DFT results

[hybrid DFT (HSE06)] (1 0 0) HfAu₅ surface (C2/m, No. 12), 4.4-Å-thick slab (remark: doubtful: it includes the strain energy of another functional's geometry): specific surface energy = 1.01 J/m2
[GAM] Ba3Ag5 (Cmcm), (110) surface, 8.9 Å film (remark: doubtful: it includes the strain energy of another functional's geometry): specific surface energy = 0.47 J/m2
[r²SCAN+rVV10] (1 0 0) Ti₄NbN₄ surface (I4/m, No. 87), 13.3-Å-thick slab: specific surface energy = 2.73 J/m2
[PET-OMAD-S (machine-learned potential)] LaC8 (P6/mmm), (10-11) surface, 9.5 Å film: specific surface energy = 1.45 J/m2